Calculated properties

Si_Ni substitutional defect at the NiAl(110)/Ru(0001) coincidence-lattice interface, substituting on the most compressed Ni site, one solute atom per 0.93 nm², matched at 8:15 surface cells, rotated by 30°, Ru strained by -0.2% and -2.2%; r²SCAN (remark: not checked against measurements; an idealized interface, with no sites tried inside the Ru); solute segregation energy, referenced to a substitutional site in bulk NiAl (negative values favour segregation) -0.14 eV